We ran r²SCAN on ScSi$_3$ (Cmcm, orthorhombic) and found that its plasma energy (a) is 6.1 eV, its plasma energy (b) is 3.6 eV and its plasma energy (c) is 6.2 eV.